With r²SCAN+D3(BJ)-ATM, we obtain for the (100) surface plane of ThGe2 (thorium germanide) in Cmmm, #65 (8.0 Å film) a work function of 4.10 eV. Calculations on the (001) surface plane of rock-salt NZr (6.8 Å film) with PW91 yield a work function of 2.21 eV. Experimentally, NZr (Fm-3m) has a work function of 3.9 eV. With r2SCAN meta-GGA, we obtain for the (0001) surface of Cu2HfP2 in P-3m1 (12.2 Å film) a work function of 4.44 eV. Calculations on the (110) surface plane of TiNbGe4 (titanium niobium germanide) in F222, #22 (4.3 Å film) with DFT (PBEsol) yield a work function of 4.41 eV.